Formula	Case	Functional	Remark	Result
Si–Si bond-breaking reaction of NH4⁺/F⁻ with Si(SiH3)F2-SiH3, a cluster model for silicon, in water	microsolvated by 3 additional H2O, c(preassociated etchant) = 1 mol/L, competing associative path, not the lowest path found	ωB97M-V/C-PCM//B3LYP-D4	this method missed its lab check; rough, as a constrained structure stands in for a saddle	Gibbs energy barrier at 25 °C (largest rise from the reactants or any minimum reached first) 64.4 kJ/mol
isolated Ti⁰–Xe⁰ atom pair	lowest unrestricted SCF solution located	scalar-relativistic r²SCAN	-	net number of unpaired spins (1.4 Å apart) 4; net number of unpaired spins (1.5 Å apart) 4; net number of unpaired spins (1.8 Å apart) 4; net number of unpaired spins (2 Å apart) 4; net number of unpaired spins (2.2 Å apart) 4; net number of unpaired spins (2.4 Å apart) 4